Calculated properties

crystal & space group & method & lowest ω_opt(Γ) (< 0 if imaginary) [cm^-1] \\
\hline
TaSi & #63 & PBEsol & 137.1 \\